ordered In₀.₁₂₅Al₀.₈₇₅N (Cm, no. 8), sodium at the aluminum position (NaAl), chemically ordered alloy, 2a site, 4 N neighbors, mean bond length 1.91 Å | DD-RSH-CAM | distance from the Na atom to its nearest neighbour, N (charge 0): 2.21 Å | displacement of the Na atom from the lattice site (charge 0): 0.03 Å